First-principles data

rev-vdW-DF2//r²SCAN+rVV10 run on Ir(111) with an adatom, reaction Ir* + 2 HCl(g) + PMe3(g) → IrCl2(PMe3)(g) + H2(g) at the added Ir atom (originally bonded to 3 Ir), 1.59 nm² cell (remark: not checked against measurements; its electronic state is in doubt) finished: overall energy of reaction per atom etched = -1.12 eV
rev-vdW-DF2 run on formation of cyclo[CH(SiH)CHCHCHCH]* and H* from cyclo[CH(SiH2)CHCHCHCH]* on the Sc/Si-terminated ScSi(010) slab (bulk axes c < a < b) (remark: the program warned about an electronic state) finished: length of the breaking Si-H bond in the transition state = 2.46 angstrom, TS imaginary mode frequency with a frozen slab (absolute value) = 390 cm⁻¹, net charge on the adsorbate at the saddle point (Bader partitioning) = -1.22 e, ΔE_ZPE‡ for the forward reaction = -0.11 eV
PBEsol ΔSCF on r²SCAN+rVV10 geometries run on bare (110) face of RuAl, surface Al atom (bonded to 6 Ru and 4 Al, and to Br of the adsorbate; 0.1 Å below the adsorbate-free surface's top heavy atom) beside reacted HBr (split into Br (on Al and Ru) and H (on Ru)), adsorbed at an areal density of 1.00/nm² (remark: its lab check passed, but had no case like this; its calibration, in a metal, may not carry over; other products may be lower) finished: BE(Al 2p3/2) relative to the Fermi edge with single-line experimental calibration = 72.50 eV
rev-vdW-DF2//r²SCAN+rVV10 run on amorphous Si3N4 film surface with NH2 and NH site densities of 4.3 and 4.3 nm⁻², respectively, reaction N-H* + SiH4 → N-SiH3* + H2, surface cell area 1.16 nm² (remark: r2SCAN+rVV10 missed its lab check on barriers; its edge-sharing tetrahedra may be unusually reactive; one patch of a glass that a learned potential made; the saddle may be that of another motion; the slab has a lower form) finished: Ea from the adsorbed state = 1.44 eV, apparent barrier (transition state vs. separated reactants) = 1.10 eV
ωB97X-D3(BJ) run on gaseous S(OMe)2⁺, doublet, cation of: dimethoxosulfur finished: zero-point energy = 2.338 eV
HSE run on O vacancy near the interface of SiO2 on 4H-SiC, polar (0001)/(000-1) faces, d = 5.0 Å into a-SiO2 from interface 1, 4H-SiC(0001) Si face / a-SiO2, 2 Si nearest neighbors (remark: one site in one model; one charge is only metastable; this method missed its lab check) finished: (+1/0) charge transition level above the VBM of amorphous SiO2 = 1.74 eV, conduction band minimum of amorphous SiO2 minus the (+1/0) charge transition level = 5.73 eV
r²SCAN run on Ti substituting for Si at the coincidence interface of C54 TiSi2(001) with Ta-terminated WC-type TaN(0001), one antisite atom per 1.38 nm², matched at 7:19 surface cells, rotated by 4.2°, TaN strained by -1.2% and -1.8%, with a the shortest axis and c the longest (remark: not checked against measurements; an idealized interface, with no sites tried inside the TaN; the host has moments that may be an artifact; the conductor would break within itself first) finished: free-surface segregation energy from a substitutional site in bulk TiSi2 (negative if bound) (antisite atom on the TaN fracture surface) = -0.68 eV
transition-state theory on ωB97M-V//r²SCAN+rVV10 run on amorphous HfO2 with 6.7 OH per nm², reaction O-H* + HfCp(NMe2)3 → O-Hf(C5H5)(NMe2)2* + HNMe2 (HfCp(NMe2)3 = (cyclopentadienyl)tris(dimethylamido)hafnium) at a full inhibitor layer of butyltrihydroxysilane (bound by Si(nBu)(OH)3 + OH* → SiC4H11O3* + H2O; 4.2 per nm²), 1.19 nm² cell, gas at 10 Pa (remark: not checked against measurements; from a constrained structure, not a true saddle; one patch of a glass that a learned potential made; the final products' energy is unknown; the reference layer relaxed to a lower form; with estimated vibrations) finished: lg(r_net / s⁻¹) per site, competing pathways excluded, T = 150 °C = -84.2, lg(r_net / s⁻¹) per site, competing pathways excluded, T = 250 °C = -69.4, lg(r_net / s⁻¹) per site, competing pathways excluded, T = 350 °C = -59.4
ωB97M-V/SMD//B3LYP-D4 with no outer waters run on [AuCl(OH)(H2O)2]+ in water, square planar, S = 0 finished: IAO charge on Au = 1.40 e, IAO charge q(Cl) of the ligand atom = -0.42 e, mean IAO partial charge on the H₂O ligands = 0.23 e, hydroxide ligand IAO charge = -0.43 e, IAO charge on the most positive H = 0.465 e
ωB97X-D3(BJ) run on gaseous GeH3(tBu), name: (tert-butyl)germane finished: zero-point energy = 3.959 eV
r²SCAN run on cubic AlP, point defect Sn_Al finished: Bader charge of the Sn atom in charge state +1 = 1.07 e
r²SCAN-D4//ωB97X-D3(BJ) run on gas-phase dissociative electron attachment e⁻ + BMe2(StBu) → BMe(StBu) + CH3⁻ (remark: not checked against measurements) finished: 0 K thermochemical threshold energy = 3.93 eV
PBEsol on HSE06 geometries run on HfSiO4 [I41/amd], vacancy of O next to a vacancy of Si, charge -1, spin 1/2, about C1 symmetry, nucleus: Si with 4 O at 1.62 to 1.63 Å, 5.46 Å from the atom with the most spin (remark: this charge is never the stable one) finished: Voronoi spin population of the atom = 0.001 electrons
HSE06 on r²SCAN geometries run on C-doped InP (F-43m, 7.3×10²⁰ cm⁻³, 3.7% of P sites substituted), neutral dopant repeated periodically, cell clamped at the dopant-free r2SCAN+rVV10 lattice, SO coupling ignored (remark: not checked against measurements) finished: ΔEV on doping (host-core aligned) = 0.076 eV, unfolded spectral weight of the valence band maximum = 99 %, C-projected weight of the valence-band edge = 3.1 %, CBM energy of the doped crystal relative to the pristine CBM, after alignment at the host cores = -0.086 eV, fraction of spectral weight preserved at the conduction band edge = 94 %, proportion of the CBM wavefunction residing on C = 3.6 %
ωB97X-D3(BJ) run on the transition state of the gas-phase reaction Hf(CH3O)3Cp + SiF(OH)(OSiH3)2 → Hf(OSiF(OSiH3)2)(CH3O)2Cp + CH3OH, singlet path; second reactant: a molecular model of a silanol beside a fluoride; surface modeled: silica finished: absolute frequency of the imaginary mode = 670 cm⁻¹, Hirshfeld fragment charge (first reactant) = 0.13 e
PBEsol ΔSCF on r²SCAN+rVV10 geometries run on hydroxylated monoclinic ZrO2(-111) surface (4.5 bridging OH/nm²), O atom (in CH3O3S; bonded to S, and to Zr of the surface; one of 2 alike) of reacted MeSO3H (split into CH3O3S (on Zr) and H (on O)), adsorbed at an areal density of 0.75/nm² (remark: its lab check passed, but had no case like this; other products may be lower) finished: O 1s core-electron binding energy (CEBE) from the adsorbate-free substrate's vacuum level on a scale anchored to one measured line = 537.17 eV, ΔEB(O 1s) relative to the substrate line = 2.34 eV
r²SCAN+rVV10 run on Ru (0001), bare, reaction Ru(chd)(CO)3 → C9H7O3Ru* + H* (by C-H scission; Ru(chd)(CO)3 = tricarbonyl(1,3-cyclohexadiene)ruthenium) at a full inhibitor layer of 3-hexyne (bound by hexyne → C6H9* + ½ H2; 3.2 per nm²), surface cell area 1.57 nm² (remark: an unconfirmed saddle; the inhibitors move aside, over an unknown barrier) finished: C–H distance of the forming or breaking bond in the activated complex = 1.83 angstrom, H–Ru distance of the forming or breaking bond in the activated complex = 1.99 angstrom, C–Ru distance of the forming or breaking bond in the activated complex = 2.63 angstrom
HSE06 (relaxed in HSE06) run on oxygen interstitial (O_i) in a-In-Ga-Zn-O with In:Ga:Zn = 2:1:2, at a site where it rests at charge 0 as a peroxide ion, with O bonded to Zn at 2.10 Å, In at 2.20 Å, In at 2.21 Å, and O bonded to In at 2.28 Å, In at 2.41 Å, In at 2.51 Å, Fermi level at the conduction band minimum, against ½O2 (remark: a learned potential made the glass; not checked against measurements, and a related check on crystals missed; one site in one model) finished: defect formation energy, q = 0 = 0.93 eV, defect formation energy, q = -1 = 0.40 eV, defect formation energy, q = -2 = -0.90 eV
r²SCAN run on non-crystalline In–Ga–Zn oxide with [In]:[Ga]:[Zn] = 2:3:1, H atom (of a hydroxyl; nearest O at 0.985 and 1.95 Å; its O has Ga at 2.02 Å (which has 5 O), Ga at 2.06 Å (5 O), Zn at 2.06 Å (5 O)) at interstitial H (charge +1; as a hydroxyl; nearest metals Ga at 2.6 Å, Zn at 2.6 Å, Ga at 2.6 Å, Ga at 2.9 Å and Ga at 3.3 Å) (remark: such values missed their lab check, which had only other elements; a learned potential made the glass) finished: NQCC C_Q for ²H = 0.237 MHz, electric field gradient asymmetry parameter = 0.02
r²SCAN+rVV10//rev-vdW-DF2 run on the reaction CH3CHCH2* → CH3CCH2* + H* on Co(0001) (remark: the same calculation in rev-vdW-DF2 missed its lab check) finished: activation energy from the adsorbed reactant = 0.66 eV, transition-state energy referenced to the vapour-phase reactant = -0.68 eV
LAK on r²SCAN geometries run on indium zinc oxide (amorphous, 1 In per 1 Zn), O atom (bonded to 3 In and 1 Zn at 1.91 to 2.20 Å), pristine, quenched model 3 (remark: such values missed their lab check; a learned potential made the glass) finished: ¹⁷O C_Q = -1.42 MHz
rev-vdW-DF2 run on subsurface interstitial C under the Rh(110) surface, 1.6 C atoms/nm², most stable site up to 2.15 Å deep finished: Δr_max (host atoms) = 0.24 angstrom, strain energy in the host matrix = 0.76 eV
GGA-PBEsol run on wurtzite Zn0.67Mg0.33O:Y with 4.17% cation-site substitution and 2.08% of cation sites vacant for charge compensation, fully relaxed, single Zn29Mg16Y2O48 SQS (remark: not checked against measurements) finished: kt2 (electromechanical coupling) = 15.3 %
DD-RSH-CAM run on monoclinic ordered Ga0.125Al0.875N [Cm], point defect Mo_i, chemically ordered alloy (remark: a lower state may be missing; the guest may have taken a host atom's site; less sure for a partly filled d or f shell; an unsure finite-size correction; this method missed its lab check) finished: E(+5/+3) - E_VBM = 0.98 eV, E_CBM - E(+5/+3) = 5.01 eV
r²SCAN+rVV10 run on free-standing α-Al2O3 in the corundum structure (R-3c, (10-10) slab, thickness = 12 cation layers), reference cell for hkl: 4.8 × 4.8 × 13.0 Å, adsorbate loading per face: 3 H2O per 62 Å² (remark: not checked against measurements) finished: ⟨M–O⟩ bond length of 2-coordinated surface O atoms = 1.74 angstrom, average net atomic charge (Bader) of surface oxygen with 2 cation neighbors = -1.63 e, ⟨M–O⟩ bond length of 3-coordinated surface O atoms = 1.86 angstrom, average net atomic charge (Bader) of surface oxygen with 3 cation neighbors = -1.64 e, average M–OH bond length for surface OH coordinated to 1 cation = 1.83 angstrom, average q_Bader of surface OH bound to 1 cation = -0.79 e
ωB97M-V/C-PCM//B3LYP-D4 run on reaction of NH3 with Si(OH)2F–OSi(OH)3 (model compound for SiO2) that cleaves the Si–O linkage in aqueous solution, 3 added explicit waters, c(etchant) = 1 mol/L, along the associative path (remark: this method missed its lab check) finished: ΔG of the reactant complex vs. separated reactants (25 °C) = 2.4 kJ/mol, Gibbs free energy of the first transition state (Si-N bond formation) relative to the separated reactants at 25 °C = 32.7 kJ/mol, ΔG of the first intermediate (adduct) vs. separated reactants at 25 °C = 14.9 kJ/mol, G(TS2) − ΣG(isolated reactants) for the Si–O bond-forming step at 25 °C = 56.7 kJ/mol, Gibbs free energy of the second intermediate (adduct) relative to the separated reactants at 25 °C = 48.4 kJ/mol, free energy of the third transition state (3 hydrogen transfers) relative to the isolated reactants at 25 °C = 90.5 kJ/mol
harmonic transition-state theory on optB88-vdW//rev-vdW-DF2 run on CH3N(CH2)CH2O* + O* -> CH3N(CH2)CHO* + OH* on Cu (111) (remark: the same calculation in rev-vdW-DF2 missed its lab check on barriers) finished: log₁₀(k1/s⁻¹), forward step, per site with θ = 1 for each adsorbed reactant, T = 200 °C = 9.0, log₁₀(k1/s⁻¹), forward step, per site with θ = 1 for each adsorbed reactant, T = 300 °C = 9.8, log₁₀(k1/s⁻¹), forward step, per site with θ = 1 for each adsorbed reactant, T = 400 °C = 10.3, log10(k_rev/s⁻¹) at 300 °C, per site at unit coverages = 2.1
r²SCAN ΔSCF run on non-crystalline In–Ga–Zn oxide with [In]:[Ga]:[Zn] = 1:4:1, O atom (neighbours Ga at 1.85 Å (which has 4 O), Zn at 1.89 Å (4 O), In at 2.05 Å (5 O); 3.82 Å from the defect) at an O vacancy (charge +2; the missing O was bonded to 1 In and 2 Ga; nearest metals Ga at 1.7 Å, Ga at 2.1 Å, In at 2.8 Å, Zn at 3.0 Å and Ga at 3.4 Å) (remark: not checked against measurements; a learned potential made the glass; without the cell's charged background, about 0.2 eV higher per unit of positive charge) finished: XPS chemical shift ΔEb of the O 1s level relative to its mean in the defect-free film = -0.64 eV
HSE run on β-Ga2O3, point defect C_i, charge +3, spin 1/2, about Cs symmetry, nucleus: Ga with 6 O at 1.87 to 2.16 Å, 2.56 Å from the atom with the most spin (remark: this charge is never the stable one; the isotropic part lacks core polarization) finished: isotropic hf interaction constant a of ⁶⁹Ga = 122 MHz, ⁶⁹Ga anisotropic hyperfine parameter b (A∥ = a + 2b) = 2.64 MHz
r²SCAN+rVV10 with PBEsol's Born charges and ε∞ run on rutile TiO2, (101) film strained 50% of the way to the lattice of MoO2, space group P1, the ideal rutile cell's axes, single domain at 0 K and fixed strain (remark: this method missed its lab check; its symmetry isn't settled; undoped rutile TiO2 comes out much too soft) finished: out-of-plane dielectric constant between fields of ±1 MV/cm = 348, field-induced polarization perpendicular to the film at 1 MV/cm, for the stiffer field polarity = 30.50 μC/cm², out-of-plane energy storage density at 1 MV/cm (stiffer polarity) = 17.48 J/cm³
CCSD(T)//ωB97X-D3(BJ) run on dissociative ionization of gaseous NHF2 into NF2 + H⁺ + 2 e⁻ by electron impact (remark: not checked against measurements) finished: 0 K thermochemical threshold energy = 16.72 eV
HSE run on CuAu-ordered GaAlAs2 [P-4m2], interstitial Ti, an ordered alloy (remark: a lower state may be missing; this method missed its lab check on levels) finished: ZPL energy for electron capture by the +2 charge state = 1.17 eV, dFC (electron capture, initial charge state +2) = 0.14 eV, avg. phonon energy (e⁻ capture at q = +2) = 29 meV, lower limit of the Huang-Rhys parameter for electron capture at q = +2 = 5.0, classical barrier for nonradiative electron capture in the +2 charge state = 1.87 eV, luminescence band maximum for radiative capture of an electron by the defect with charge +2 = 1.03 eV